Calculations on ordered ZnS0.6Te0.4 (No. 160) with PET-OMat-S (machine-learned potential) (remark: without LO-TO splitting) yield a highest zone-center phonon of 311 cm⁻¹.
Calculations on LiCaGaAs2 (lithium calcium gallium arsenide) (No. 156) (biaxially strained by -1.2% in the (0001) plane) with PBE+D3 (remark: without LO-TO splitting) yield a highest zone-center phonon of 387 cm⁻¹.
Calculations on ordered Ba0.5Sr0.5PtO3 (No. 187) with MACE-MPA-0+D3(BJ) (machine-learned potential) (remark: without LO-TO splitting) yield a highest zone-center phonon of 592 cm⁻¹.
With r²SCAN, we obtain for La2Si2O7 (P21/m) (remark: without LO-TO splitting) a highest zone-center phonon of 1026 cm⁻¹.
With GFN1-xTB (tight binding), we obtain for CoNi3Si8 (cobalt nickel silicide) (No. 47) (remark: without LO-TO splitting) a highest zone-center phonon of 346 cm⁻¹.
With r²SCAN, we obtain for 15R-silicon carbide (remark: without LO-TO splitting) a highest zone-center phonon of 945 cm⁻¹. Experimentally, SiC (R3m) has a highest zone-centre phonon of 965 cm⁻¹ (15R, Raman).
With PBEsol, we obtain for GaAlP2 (Cm) (-0.8% biaxial strain in the (001) plane) (remark: without LO-TO splitting) a highest zone-center phonon of 445 cm⁻¹.
With LDA, we obtain for a nanosheet of tungsten disulfide (WS2) (-1.5% equibiaxial in-plane strain) (remark: without LO-TO splitting) a highest zone-center phonon of 449 cm⁻¹.
Calculations on TaTe2 (P63/mmc) with LDA (remark: without LO-TO splitting) yield a highest zone-center phonon of 219 cm⁻¹.
With SevenNet-0 (machine-learned potential), we obtain for Na3AuO (sodium gold oxide) (No. 221) (remark: without LO-TO splitting) a highest zone-center phonon of 329 cm⁻¹.
With MACE-MPA-0 (machine-learned potential), we obtain for Mg2CdGe3O6 (No. 8) (remark: without LO-TO splitting) a highest zone-center phonon of 668 cm⁻¹.
With PBEsol, we obtain for HfCSe4 (C2/m) (remark: without LO-TO splitting) a highest zone-center phonon of 874 cm⁻¹.